Calculated properties

Crystal	Case	Functional	Remark	Result
chlorinated monoclinic HfO2(-111), with 2.3 terminal Cl and 6.9 bridging Cl per nm²	one impact of a neutral 25 eV Ar atom, incident along the normal, on a line that passes 0.48 Å from Cl 1.1 Å above the top and 1.72 Å from Hf 0.6 Å below the top, slab at 0 K	r²SCAN molecular dynamics	one trajectory, not a mean	largest depth attained by Ar along the inward normal from the uppermost host atom (negative above it) -1.68 Å; minimum over time of the distance from the projectile to the nearest Cl atom 1.65 Å; minimum over time of the distance from the projectile to the nearest Hf atom 2.88 Å; minimum over time of the distance from the projectile to the nearest O atom 2.90 Å; max. recoil KE of any O slab atom 1.57 eV; max. recoil KE of any Hf slab atom 1.23 eV
W(110) without adsorbates	one impact of a neutral 25 eV Ar atom, incident along the normal, on a line that passes 1.57 Å from W at the top and 1.69 Å from W at the top, slab at 0 K	r²SCAN molecular dynamics	one trajectory, not a mean	largest depth attained by Ar along the inward normal from the uppermost host atom (negative above it) -0.36 Å; minimum over time of the distance from the projectile to the nearest W atom 1.79 Å; max. recoil KE of any W slab atom 5.20 eV
C(0001) (graphite)	one impact of a neutral 5 eV Ar atom, incident at 60° from the normal, on a line that passes 1.62 Å from C at the top and 0.99 Å from C at the top, slab at 0 K	r²SCAN molecular dynamics	one trajectory, not a mean	largest depth attained by Ar along the inward normal from the uppermost host atom (negative above it) -2.26 Å; minimum over time of the distance from the projectile to the nearest C atom 2.45 Å
p(2×2)-reconstructed clean Si(100) with buckled dimers	one impact of a neutral 25 eV Ar atom, incident along the normal, on a line that passes 1.79 Å from Si at the top and 0.84 Å from Si 1.4 Å below the top, slab at 0 K	r²SCAN molecular dynamics	one trajectory, not a mean	largest depth attained by Ar along the inward normal from the uppermost host atom (negative above it) 1.28 Å; minimum over time of the distance from the projectile to the nearest Si atom 1.75 Å; max. recoil KE of any Si slab atom 4.22 eV